Computed values

Formula; Symmetry; Method; Result
BaSrMnO4; I4mm, No. 107; r2SCAN+U; bulk modulus 118 GPa
Cs2CrBr2Cl4; Fmmm, No. 69; r2SCAN+U+rVV10; "resistivity times mean free path along worst axis 171 ×10⁻¹⁶ Ω m²; spin polarisation of current 95 %"
NbPd6Ag5; Cmmm, No. 65; DFT-r2SCAN; "mean Bader charge (Nb) 1.53 e; mean Bader charge (Pd) -0.29 e; mean Bader charge (Ag) 0.04 e"
C12H20Ca2CuN6O22; P-1, No. 2; r2SCAN+rVV10; hole mass (at 20° from b) 20 m_e